Simulation summary

* Hf4NiZn in No. 124: DFT (r2SCAN) width of hyperbolic range 0.00 eV, mean interband ε2 from 800 to 2500 nm 49
* Mg5Ag4Al4 in No. 87: DFT (r2SCAN) width of hyperbolic range 0.00 eV, mean interband ε2 from 800 to 2500 nm 68
* ordered Hf1.5Zr0.5Ni in No. 42: DFT (r2SCAN) width of hyperbolic range 0.00 eV, mean interband ε2 from 800 to 2500 nm 66
* V3NiRu4 in No. 139: DFT (r2SCAN) width of hyperbolic range 0.00 eV, mean interband ε2 from 800 to 2500 nm 64
* Pd2SnTe in No. 187: DFT (r2SCAN) width of hyperbolic range 0.00 eV, mean interband ε2 from 800 to 2500 nm 31
* Mg2Rh in No. 139: DFT (r2SCAN) width of hyperbolic range 0.00 eV, mean interband ε2 from 800 to 2500 nm 17
* Sr4Ag3Ga in No. 25: DFT (r2SCAN) width of hyperbolic range 0.00 eV, mean interband ε2 from 800 to 2500 nm 32
* In5Sn2Bi in Pbam: DFT (r2SCAN) width of hyperbolic range 0.00 eV, mean interband ε2 from 800 to 2500 nm 80
* Sc2OsGa in No. 123: DFT (r2SCAN) width of hyperbolic range 0.07 eV, mean interband ε2 from 800 to 2500 nm 12
* Sr3NiIn3Ge2 in No. 189: DFT (r2SCAN) width of hyperbolic range 0.00 eV, mean interband ε2 from 800 to 2500 nm 25
* Ba2Ag4Ga3Sn in No. 115: DFT (r2SCAN) width of hyperbolic range 0.00 eV, mean interband ε2 from 800 to 2500 nm 39
* AuAs2Te in No. 10: DFT (r2SCAN) width of hyperbolic range 0.00 eV, mean interband ε2 from 800 to 2500 nm 46
* Ti6FeZn in No. 139: DFT (r2SCAN) width of hyperbolic range 0.00 eV, mean interband ε2 from 800 to 2500 nm 46
* Ba2GeSi3 in Fmmm: DFT (r2SCAN) width of hyperbolic range 0.14 eV, mean interband ε2 from 800 to 2500 nm 30
* MgAg4Zn3 in P4/mmm: DFT (r2SCAN) width of hyperbolic range 0.00 eV, mean interband ε2 from 800 to 2500 nm 5.9
* SrInBi4 in Cmcm: r2SCAN+rVV10 width of hyperbolic range 0.00 eV, mean interband ε2 from 800 to 2500 nm 57